fluorine incorporated in place of oxygen in the amorphous InGaZnO₄ network, O site, d(Ga–O) = 1.85, 1.86 Å and d(Zn–O) = 2.11 Å in the defect-free cell
functional: HSE06
remark: a learned potential made the glass; not checked against measurements; one site in one model
reaction energy of filling the O vacancy (negative if favourable) (from ½F2, charge 0 when empty and +1 when filled, Fermi level at the conduction band minimum): -4.47 eV
reaction energy of filling the O vacancy (negative if favourable) (from ½F2, charge +2 when empty and +1 when filled, Fermi level at the conduction band minimum): -4.62 eV